r2SCAN gives YMgO$_4$B (space group Pnma) an RMS atomic displacement (B, a axis, 298 K) of 0.072 Å, an rms displacement of B along the b axis at 298 K of 0.094 Å, a r.m.s. amplitude of thermal vibration of B along the c-axis at T = 298 K of 0.066 Å, an RMS atomic displacement (O, a axis, 298 K) of 0.076 Å, an rms displacement of O along the b axis at 298 K of 0.120 Å and a r.m.s. amplitude of thermal vibration of O along the c-axis at T = 298 K of 0.073 Å.

r2SCAN predicts that orthorhombic InLiS$_2$ has an RMS atomic displacement (S, a axis, 298 K) of 0.116 Å, an rms displacement of S along the b axis at 298 K of 0.115 Å and a r.m.s. amplitude of thermal vibration of S along the c-axis at T = 298 K of 0.115 Å.

r2SCAN gives Sc$_2$MnSe$_2$S$_2$ (space group Cm) an RMS atomic displacement (Se, a axis, 298 K) of 0.088 Å, an rms displacement of Se along the b axis at 298 K of 0.085 Å, a r.m.s. amplitude of thermal vibration of Se along the c-axis at T = 298 K of 0.085 Å, an RMS atomic displacement (S, a axis, 298 K) of 0.090 Å, an rms displacement of S along the b axis at 298 K of 0.088 Å and a r.m.s. amplitude of thermal vibration of S along the c-axis at T = 298 K of 0.085 Å.

r2SCAN+rVV10 predicts that Mn$_3$Rb$_2$Se$_4$ (space group Ibam) has an RMS atomic displacement (Rb, a axis, 298 K) of 0.151 Å, an rms displacement of Rb along the b axis at 298 K of 0.144 Å, a r.m.s. amplitude of thermal vibration of Rb along the c-axis at T = 298 K of 0.148 Å, an RMS atomic displacement (Mn, a axis, 298 K) of 0.114 Å, an rms displacement of Mn along the b axis at 298 K of 0.117 Å and a r.m.s. amplitude of thermal vibration of Mn along the c-axis at T = 298 K of 0.123 Å.

r2SCAN gives GaAgLa$_2$S$_5$ (space group Cmc2$_1$) an RMS atomic displacement (Ga, a axis, 298 K) of 0.086 Å, an rms displacement of Ga along the b axis at 298 K of 0.111 Å, a r.m.s. amplitude of thermal vibration of Ga along the c-axis at T = 298 K of 0.089 Å, an RMS atomic displacement (S, a axis, 298 K) of 0.095 Å, an rms displacement of S along the b axis at 298 K of 0.103 Å and a r.m.s. amplitude of thermal vibration of S along the c-axis at T = 298 K of 0.098 Å.

r2SCAN predicts that Pu$_2$CdMgO$_8$ (space group Cmmm) has an RMS atomic displacement (Mg, a axis, 298 K) of 0.087 Å, an rms displacement of Mg along the b axis at 298 K of 0.080 Å, a r.m.s. amplitude of thermal vibration of Mg along the c-axis at T = 298 K of 0.082 Å, an RMS atomic displacement (Cd, a axis, 298 K) of 0.096 Å, an rms displacement of Cd along the b axis at 298 K of 0.070 Å and a r.m.s. amplitude of thermal vibration of Cd along the c-axis at T = 298 K of 0.076 Å.

r2SCAN+rVV10 predicts that MgLa$_2$S$_4$ (space group Pnma) has an RMS atomic displacement (S, a axis, 298 K) of 0.116 Å, an rms displacement of S along the b axis at 298 K of 0.117 Å and a r.m.s. amplitude of thermal vibration of S along the c-axis at T = 298 K of 0.111 Å.

r2SCAN+U predicts that BaMn(SO4)2 (space group R-3) has a r.m.s. amplitude of thermal vibration of O along the c-axis at T = 298 K of 0.117 Å and a u$_{rms}$ of O perpendicular to c at 298 K of 0.105 Å.

r2SCAN predicts that yttrium francisite (YCu$_3$O$_8$Se$_2$Cl) has an RMS atomic displacement (Se, a axis, 298 K) of 0.085 Å, an rms displacement of Se along the b axis at 298 K of 0.081 Å, a r.m.s. amplitude of thermal vibration of Se along the c-axis at T = 298 K of 0.079 Å, an RMS atomic displacement (Cl, a axis, 298 K) of 0.268 Å, an rms displacement of Cl along the b axis at 298 K of 0.210 Å and a r.m.s. amplitude of thermal vibration of Cl along the c-axis at T = 298 K of 0.135 Å.

r2SCAN gives Ca$_2$AsO$_4$Cl (space group Pbcm) an RMS atomic displacement (O, a axis, 298 K) of 0.096 Å, an rms displacement of O along the b axis at 298 K of 0.092 Å, a r.m.s. amplitude of thermal vibration of O along the c-axis at T = 298 K of 0.101 Å, an RMS atomic displacement (Cl, a axis, 298 K) of 0.123 Å, an rms displacement of Cl along the b axis at 298 K of 0.137 Å and a r.m.s. amplitude of thermal vibration of Cl along the c-axis at T = 298 K of 0.101 Å.

r2SCAN predicts that La$_2$P$_3$N$_7$ (space group C2/c) has an RMS atomic displacement (La, a axis, 298 K) of 0.062 Å, an rms displacement of La along the b axis at 298 K of 0.062 Å, a r.m.s. amplitude of thermal vibration of La along the c-axis at T = 298 K of 0.063 Å, an RMS atomic displacement (P, a axis, 298 K) of 0.052 Å, an rms displacement of P along the b axis at 298 K of 0.055 Å and a r.m.s. amplitude of thermal vibration of P along the c-axis at T = 298 K of 0.050 Å.

r2SCAN gives CuCrHfS4 (space group Imma) an RMS atomic displacement (Cu, a axis, 298 K) of 0.099 Å, an rms displacement of Cu along the b axis at 298 K of 0.102 Å, a r.m.s. amplitude of thermal vibration of Cu along the c-axis at T = 298 K of 0.105 Å, an RMS atomic displacement (Cr, a axis, 298 K) of 0.075 Å, an rms displacement of Cr along the b axis at 298 K of 0.078 Å and a r.m.s. amplitude of thermal vibration of Cr along the c-axis at T = 298 K of 0.080 Å.

r2SCAN predicts that BeCdO$_2$ (space group Pna2$_1$) has an RMS atomic displacement (O, a axis, 298 K) of 0.081 Å, an rms displacement of O along the b axis at 298 K of 0.076 Å and a r.m.s. amplitude of thermal vibration of O along the c-axis at T = 298 K of 0.079 Å.

r2SCAN gives Sc$_3$As$_2$ (space group Pnma) an RMS atomic displacement (Sc, a axis, 298 K) of 0.079 Å, an rms displacement of Sc along the b axis at 298 K of 0.082 Å, a r.m.s. amplitude of thermal vibration of Sc along the c-axis at T = 298 K of 0.078 Å, an RMS atomic displacement (As, a axis, 298 K) of 0.082 Å, an rms displacement of As along the b axis at 298 K of 0.071 Å and a r.m.s. amplitude of thermal vibration of As along the c-axis at T = 298 K of 0.077 Å.

r2SCAN+U predicts that CoSiO3 (space group Pbca) has an RMS atomic displacement (O, a axis, 298 K) of 0.077 Å, an rms displacement of O along the b axis at 298 K of 0.078 Å and a r.m.s. amplitude of thermal vibration of O along the c-axis at T = 298 K of 0.085 Å.

r2SCAN predicts that Rb$_2$BiMoO$_8$P (space group Ibca) has an RMS atomic displacement (Mo, a axis, 298 K) of 0.122 Å, an rms displacement of Mo along the b axis at 298 K of 0.116 Å, a r.m.s. amplitude of thermal vibration of Mo along the c-axis at T = 298 K of 0.097 Å, an RMS atomic displacement (P, a axis, 298 K) of 0.078 Å, an rms displacement of P along the b axis at 298 K of 0.074 Å and a r.m.s. amplitude of thermal vibration of P along the c-axis at T = 298 K of 0.115 Å.

r2SCAN predicts that ZnInAlO4 (space group Cmcm) has an RMS atomic displacement (Al, a axis, 298 K) of 0.067 Å, an rms displacement of Al along the b axis at 298 K of 0.061 Å, a r.m.s. amplitude of thermal vibration of Al along the c-axis at T = 298 K of 0.066 Å, an RMS atomic displacement (O, a axis, 298 K) of 0.085 Å, an rms displacement of O along the b axis at 298 K of 0.071 Å and a r.m.s. amplitude of thermal vibration of O along the c-axis at T = 298 K of 0.073 Å.

r2SCAN gives Al$_4$BaAs$_2$O$_{12}$ (space group I4/m) a r.m.s. amplitude of thermal vibration of Ba along the c-axis at T = 298 K of 0.092 Å, a u$_{rms}$ of Ba perpendicular to c at 298 K of 0.079 Å, a r.m.s. amplitude of thermal vibration of Al along the c-axis at T = 298 K of 0.052 Å, a u$_{rms}$ of Al perpendicular to c at 298 K of 0.059 Å, a r.m.s. amplitude of thermal vibration of As along the c-axis at T = 298 K of 0.044 Å and a u$_{rms}$ of As perpendicular to c at 298 K of 0.051 Å.

r2SCAN+rVV10 gives DyO$_2$H$_2$Cl (space group P2$_1$/m) an RMS atomic displacement (Dy, a axis, 298 K) of 0.079 Å, an rms displacement of Dy along the b axis at 298 K of 0.066 Å, a r.m.s. amplitude of thermal vibration of Dy along the c-axis at T = 298 K of 0.090 Å, an RMS atomic displacement (O, a axis, 298 K) of 0.088 Å, an rms displacement of O along the b axis at 298 K of 0.089 Å and a r.m.s. amplitude of thermal vibration of O along the c-axis at T = 298 K of 0.091 Å.

r2SCAN+U predicts that CoTiTeO6 (space group P-31c) has a r.m.s. amplitude of thermal vibration of Co along the c-axis at T = 298 K of 0.082 Å, a u$_{rms}$ of Co perpendicular to c at 298 K of 0.076 Å, a r.m.s. amplitude of thermal vibration of Ti along the c-axis at T = 298 K of 0.090 Å, a u$_{rms}$ of Ti perpendicular to c at 298 K of 0.063 Å, a r.m.s. amplitude of thermal vibration of Te along the c-axis at T = 298 K of 0.066 Å and a u$_{rms}$ of Te perpendicular to c at 298 K of 0.057 Å.

r2SCAN+rVV10 predicts that ZrCs$_4$O$_4$ (space group P2$_1$/c) has an RMS atomic displacement (O, a axis, 298 K) of 0.156 Å, an rms displacement of O along the b axis at 298 K of 0.172 Å and a r.m.s. amplitude of thermal vibration of O along the c-axis at T = 298 K of 0.158 Å.

r2SCAN predicts that CaPdSi (space group P21/c) has an RMS atomic displacement (Si, a axis, 298 K) of 0.101 Å, an rms displacement of Si along the b axis at 298 K of 0.096 Å and a r.m.s. amplitude of thermal vibration of Si along the c-axis at T = 298 K of 0.083 Å.

r2SCAN predicts that TiZrCa$_2$O$_6$ (space group P2$_1$/c) has an RMS atomic displacement (Ti, a axis, 298 K) of 0.064 Å, an rms displacement of Ti along the b axis at 298 K of 0.063 Å, a r.m.s. amplitude of thermal vibration of Ti along the c-axis at T = 298 K of 0.062 Å, an RMS atomic displacement (O, a axis, 298 K) of 0.079 Å, an rms displacement of O along the b axis at 298 K of 0.080 Å and a r.m.s. amplitude of thermal vibration of O along the c-axis at T = 298 K of 0.081 Å.

r2SCAN+rVV10 predicts that KNdSiS4 (space group P21) has an RMS atomic displacement (K, a axis, 298 K) of 0.172 Å, an rms displacement of K along the b axis at 298 K of 0.171 Å, a r.m.s. amplitude of thermal vibration of K along the c-axis at T = 298 K of 0.126 Å, an RMS atomic displacement (Nd, a axis, 298 K) of 0.098 Å, an rms displacement of Nd along the b axis at 298 K of 0.112 Å and a r.m.s. amplitude of thermal vibration of Nd along the c-axis at T = 298 K of 0.107 Å.